Simulation summary

When ZrN (Fm-3m) is measured, the C44 is 138 GPa (rock salt). rock-salt ZrN was studied in r²SCAN0, where its C33 equals 592 GPa, its C44 equals 135 GPa and its C66 equals 135 GPa.